DFT results

Crystal; Case; Functional; Remark; VBM depth below vacuum [eV]
CdH2O2; isolated sheet; DFT (PBEsol); -; 4.3
BaSb2Te4; isolated sheet, lattice parameters set to PbSb2Te4 values; vdW-DF; -; 5.4
MgBr2; sheet; DFT (r2SCAN); -; 7.8
InGaSe2; sheet, +0.75% biaxial strain in its plane; optB86b-vdW; doubtful; 6.0
W2MoS5Se; isolated sheet; DFT (PBEsol); doubtful; 5.8
indium(I) iodide; isolated sheet; DFT-LDA; -; 4.8
vanadium(III) bromide; isolated sheet, isotropic in-plane strain of +0.5%; hybrid DFT (HSE06); -; 7.2
GeSe; sheet, -3% biaxial strain in its plane; DFT (PBE); doubtful: the k-points may have missed a band edge, or a crossing of bands; 4.5
BiSbSe3; sheet, +2% uniaxial strain along a shortest lattice vector, other dimensions held; HSE06@PBE; doubtful; 6.0
SnPt2Te6; isolated sheet; DFT (r2SCAN); -; 4.9
CdHgCl4; sheet; hybrid DFT (HSE06); -; 8.7
BiSbTe3; sheet, +2% biaxial strain in its plane; HSE06@PBE; doubtful; 5.4
ZrSSe; sheet; DFT-LDA; doubtful; 5.9
GeSb2SeTe3; isolated sheet, uniaxial Δa/a0 = -0.5%, with a the shortest lattice vector; DFT (PBEsol); doubtful: the k-points may have missed a band edge, or a crossing of bands; 5.0
tungsten disulphide; isolated sheet, isotropic in-plane strain of -1%; DFT (PBEsol); -; 5.7
Ge2SSe; isolated sheet, isotropic in-plane strain of +1%; HSE06@PBE; -; 4.7
Bi3SbSe6; isolated sheet; PW91; doubtful; 5.7
WMoSe4; isolated sheet; optB88-vdW; -; 5.4
ScSbSe2Te; isolated sheet; DFT (PBE); doubtful; 6.0
GeSn3O4; sheet; rVV10; -; 5.3
Zn4Se3Te; isolated sheet; DFT-LDA; doubtful; 5.5
Cr2I2ClBr3; sheet; DFT (PBE); doubtful; 6.2
WMo3O12; isolated sheet, isotropic in-plane strain of +2%; HSE06@PBE; doubtful; 9.8
Zr2SSe3; isolated sheet, lattice parameters set to Sn2SSe3 values; DFT-LDA; doubtful; 5.9
LiBiCl4; sheet; HSEsol; -; 8.1
gallium(II) sulfide; isolated sheet; DFT (PBEsol); -; 6.3
GeCrTe3; isolated sheet, isotropic in-plane strain of +1.2%; TPSS; -; 5.1
HfSe2; sheet, +1.6% biaxial strain in its plane; DFT-LDA; -; 5.7
GaTe; sheet; DFT (r2SCAN); -; 5.5
As4P3Br3; isolated sheet, uniaxial Δa/a0 = +2.4%, with a the shortest lattice vector; revTPSS; doubtful; 5.5
Tl4O3; isolated sheet, isotropic in-plane strain of -1%; HSE06@PBE; -; 4.9
molybdenum disulphide; isolated sheet, isotropic in-plane strain of +3%; DFT (PBE); -; 5.7